low-density amorphous InGaZnO4 (5.53 g/cm³), O atom (bonded to 2 In and 1 Zn; to 2 In and 2 Zn without the defect; 3.00 Å from the defect) at interstitial H (charge -1; as H on metal; nearest metals In at 1.7 Å, Ga at 2.9 Å, In at 2.9 Å, Ga at 3.4 Å and Ga at 3.5 Å) / LAK on r2SCAN geometries (remark: such values missed their lab check; a learned potential made the glass; usually not the lowest form at this charge; includes a lasting rearrangement of the glass) / ¹⁷O quadrupole coupling constant (C_Q): 4.65 MHz